{"compound": "a-HfO2 (6.7 OH/nm²)", "system": "reaction C5HF6O2* + H* → Hhfac at a full inhibitor layer of hexafluoroacetylacetone (enol) (bound by Hhfac + OH* → C5HO2F6* + H2O; 2.5 per nm²), lateral cell area: 1.19 nm²", "method": "transition-state theory on r2SCAN+rVV10", "remark": "this method missed its lab check on layers' densities and losses; one patch of a glass that a learned potential made", "Arrhenius activation energy of the forward reaction at 250 °C [eV]": 1.73, "forward log10 A (A in s⁻¹, 250 °C)": 13.3, "log10(kf/s⁻¹) at 250 °C": -3.3, "log10 of the backward rate constant (s⁻¹) at 250 °C": 12.8, "Arrhenius activation energy of the gaseous product's desorption step, 250 °C [eV]": 0.62, "log10 of the attempt frequency for desorption of the volatile product in s⁻¹ at 250 °C": 18.9}
{"compound": "clean (111)B surface of GaAs with 2×2 reconstruction", "system": "reaction InCH3(g) → InCH3* (adsorption of a growth species), 1.66 nm² slab cell", "method": "r2SCAN+rVV10", "remark": "not checked against measurements; a bond of the slab itself opens", "adsorption energy Ead (more negative means stronger binding) [eV]": -1.83}
{"compound": "amorphous In-Ga-Zn oxide (In:Ga:Zn = 2:1:2)", "system": "Ga atom (bonded to 5 O at 1.80 to 2.20 Å), defect-free, quenched sample 2", "method": "r2SCAN with semicore states", "remark": "such values missed their lab check; a learned potential made the glass; the sign means little, as η is near 1", "⁷¹Ga QCC (C_Q) [MHz]": 29.1}
{"compound": "a-SiO2 (4.1 OH/nm²)", "system": "reaction O-H* + MoO2Cl2 → O-MoO2Cl* + HCl at a full inhibitor layer of 2,2,6,6-tetramethyl-3,5-heptanedione (enol) (bound by Hthd + OH* → C11H19O2* + H2O; 1.4 per nm²), less one molecule per cell,, 1.45 nm² periodic slab, gas held at 10 Pa", "method": "transition-state theory on optB88-vdW//r2SCAN+rVV10", "remark": "not checked against measurements; one patch of a glass that a learned potential made; the slab has a lower form; with estimated vibrations", "log10 of the net turnover frequency in s⁻¹ at 250 °C, neglecting competing reactions": 3.3, "log10 of the net turnover frequency in s⁻¹ at 400 °C, neglecting competing reactions": 2.4, "log10 of the net turnover frequency in s⁻¹ at 550 °C, neglecting competing reactions": 1.9}
{"compound": "titanium monoaluminide", "space_group": "P4/mmm", "system": "H trapped at a vacancy of Al, H neighboring 4 Ti, incl. Al vacancy formation, μ_H from H2(g), μ_Al from pure Al", "method": "r2SCAN meta-GGA", "remark": "not checked against measurements; run without spin, though r2SCAN would give the crystal moments", "E_sol (no ZPE) [eV]": 2.27, "zero-point-corrected energy of solution ΔE_sol [eV]": 2.31}
{"compound": "the reaction SiH3CH3* → CH3* + SiH3* on Si-terminated PtSi(011) (axes b < a < c)", "method": "rev-vdW-DF2", "stretched C-Si bond length in the TS geometry (bond breaking) [Å]": 2.43, "rigid-slab imaginary frequency at the first-order saddle point, given as a positive number [cm^-1]": 226, "net charge on the adsorbate at the saddle point (Bader partitioning) [e]": -0.08, "ZPE difference between transition state and initial state [eV]": -0.06}
{"compound": "cluster of 2 Pt atoms on the bare MgO(100) surface", "system": "unreacted on the surface", "method": "GGA-PBEsol", "remark": "the same calculation in r2SCAN+rVV10 missed its lab check", "energy of the heaped or upright form less the flat-lying form [eV]": -0.10}
{"compound": "bare Cu(111)", "system": "reaction MoCl5 → MoCl4* + Cl* at a full inhibitor layer of pyridine (bound by pyridine → C5H4N* + ½ H2; 4.7 per nm²), 1.48 nm² cell, gas at 10 Pa", "method": "transition-state theory on rev-vdW-DF2//r2SCAN+rVV10", "remark": "not checked against measurements; a product has no bond to the surface, and might desorb; each molecule is taken to wait as the bound ion; from a constrained structure, not a true saddle; the adsorbed precursor is ionized, so this holds only at about one per cell; the inhibitors move aside, over an unknown barrier; the product can fall back, so it assumes a further step that takes 1 s; the top may be a constrained point on the way into the layer; with estimated vibrations", "log10 of the net turnover frequency in s⁻¹ at 250 °C, neglecting competing reactions": -8.6, "log10 of the net turnover frequency in s⁻¹ at 400 °C, neglecting competing reactions": -6.8, "log10 of the net turnover frequency in s⁻¹ at 550 °C, neglecting competing reactions": -6.8}
{"compound": "zincite (zinc(II) oxide)", "system": "In-on-Zn substitution, charge state +1, free-carrier scattering neglected, defect concentration 1 × 10²⁰ cm⁻³, directionally averaged", "method": "r2SCAN + T-matrix and Boltzmann transport", "remark": "this method missed its lab check on dopants that give free carriers; the defect's scattering is probably a little low", "lattice thermal conductivity at 300 K with a boundary scattering length of 20 nm [W/m·K]": 9.81, "lattice thermal conductivity at 300 K with a boundary scattering length of 100 nm [W/m·K]": 18.0, "lattice thermal conductivity at 300 K with a boundary scattering length of 1000 nm [W/m·K]": 27.6}
{"compound": "gas-phase dissociation Ni(CO)2(thf) → Ni(CO)(thf) + CO", "system": "thf: tetrahydrofuran", "method": "PBE0-D3(BJ)//ωB97X-D3(BJ)", "remark": "not checked against measurements", "bond dissociation energy (BDE) at 0 K [eV]": 1.38}
{"compound": "MoO2(NH2)* → MoO(NH)(OH)* on the Mo/N-terminated β-Mo2N(001) surface", "method": "harmonic transition-state theory on r2SCAN+rVV10//rev-vdW-DF2", "remark": "the same calculation in rev-vdW-DF2 missed its lab check on barriers", "log10 kf(200 °C) in s⁻¹": -2.4, "log10 kf(300 °C) in s⁻¹": 0.3, "log10 kf(400 °C) in s⁻¹": 2.2, "base-10 logarithm of the reverse reaction rate constant in s⁻¹ at 300 °C": 5.7}
{"compound": "gas-phase reaction HfI4 + NH3 → HfI3(NH2) + HI", "method": "PBE0-D3(BJ)", "remark": "not checked against measurements", "heat of reaction at 298 K (ΔH, negative if exothermic) [kJ mol⁻¹]": 63.6, "reaction entropy at 298 K and 1 bar [J/(mol K)]": 48}
{"compound": "alpha-aluminium oxide", "space_group": "R-3c", "system": "interstitial Rh, charge +3, atom: Rh with 6 O at 1.95 to 2.06 Å and 1 Al at 2.25 Å, part of the defect", "method": "r2SCAN ΔSCF", "remark": "such values missed their lab check, which had only other elements", "Rh 3d BE shift referenced to the rhodium-on-aluminum defect with charge 0 [eV]": 1.81, "Rh 3d initial-state CLS vs. Rh_Al (q = 0) [eV]": 1.90, "final-state contribution to the Rh 3d core-level shift relative to Rh on the Al site in charge state 0 [eV]": -0.09}
{"compound": "the aqueous cleavage of the Mo-O bond of MoO2(OH)-OMoO2OH (a cluster model of MoO3) by OH⁻", "system": "3 further explicit waters, etchant at 1 mol/L, hydrolysis", "method": "LC-ωPBE-D3(BJ)/SMD//B3LYP-D4", "remark": "this method missed its lab check; includes the metal's uptake of water; the metal may hold too few waters; forms with a further bridge, which can be much lower, were left out", "ΔG of the reactant complex vs. separated reactants (25 °C) [kJ mol⁻¹]": -85.8, "free energy barrier to Mo–O bond breaking measured from the isolated reactants at 25 °C [kJ mol⁻¹]": -59.8, "Gibbs free energy change from the separated reactants to the product complex at 25 °C [kJ mol⁻¹]": -69.4}
{"compound": "InGaZnO4", "space_group": "P2/m", "system": "W on In's site next to a vacancy of Ga, Ga and Zn ordered in rows, charge +2, spin 1, on the In site with 6 O at a mean 2.19 Å, about C1 symmetry, nucleus: Zn with 4 O at 1.92 to 2.00 Å, 4.09 Å from the atom with the most spin", "method": "DD-PBE0 on HSE06 geometries", "remark": "the sign means little, as η is near 1", "⁶⁷Zn quadrupolar coupling constant CQ [MHz]": -12.3}
{"compound": "wurtzite GaN with Hf on 18.8% of the cation sites and compensating vacancies on 6.25% of the cation sites", "system": "stress-free, one quasi-random Ga36Hf9N48 cell", "method": "r2SCAN meta-GGA", "remark": "the same calculation in r2SCAN+rVV10 missed its lab check", "high-frequency relative permittivity ε∞ perpendicular to c": 5.67, "ε∞ (E ∥ c)": 5.85}